First-principles data

Formula; Symmetry; System; Method; Result
Ge8S3Se4Te; Pm; -; r2SCAN+rVV10; "cell length a 9.039 Å; unit cell dimension b 3.772 Å; lattice parameter c 10.99 Å"
ZnGeN2; R3m; -; PET-MAD-S 1.6 (machine-learned potential); compression modulus 160 GPa
NpI3; Cmcm; two-dimensional crystal, 1 ML; rVV10; EA 4.56 eV
PrTeCl; P4/nmm; -; PBEsol; formation energy -1.84 eV atom⁻¹